Computed values

With LDA, we obtain for BaCuP (P-6m2) a volume per atom of 21.9 Å3/atom.

Calculations on scheelite-type calcium tungstate with r²SCAN yield a unit cell dimension a of 5.243 angstrom, a c-axis lattice parameter of 11.34 angstrom, a ρ of 6.135 g/cm3, a mean NN distance of 1.897 angstrom and an average distance from Ca to its 8 nearest neighbors of 2.453 angstrom. As measured, it has a = 5.24, c = 11.38 Å (scheelite) and a density of 6.1 g/cm³ (scheelite, synthetic).

Calculations on Sc2GaAlN4 (I-4) with PET-OMat-S (machine-learned potential) yield a C44 of 94.55 GPa, a polycrystalline Poisson's ratio ν (Hill average) of 0.323, a longitudinal sound velocity vl (polycrystalline) of 7.777 km/s, a transverse elastic wave velocity in the polycrystal of 3.976 km/s and a Debye temperature from elastic wave velocities of 566.3 K.

Calculations on LaCuAl6 (P4/mmm) with PET-OMAD-S (machine-learned potential) yield a bulk modulus B0 of 74 GPa.